{"formula": "HT-clinoenstatite magnesium metasilicate", "case": "nitrogen dopant on an oxygen site (3-fold site), 8.33% N", "xc": "PBE+D2", "net spin magnetisation per cell [μ_B]": 1, "maximum site-projected spin moment [μ_B]": 0.711}
{"formula": "Sr2Ba2IrRhO8", "sg": "Amm2", "xc": "PBE", "remark": "doubtful", "average volume per atom [Å³/atom]": 15.0}
{"formula": "MoSSe", "sg": "Pnma", "case": "atomically thin sheet, 1 layer", "xc": "r²SCAN+D3(BJ)-ATM", "theoretical Eg^dir [eV]": 1.675}
{"formula": "aluminum tantalate(110)", "sg": "C2/m", "case": "10.9 Å film", "xc": "PBE", "average nearest-neighbor distance [Å]": 1.855, "geometric slab thickness excluding atomic radii [Å]": 9.886, "shortest interatomic distance [Å]": 1.804}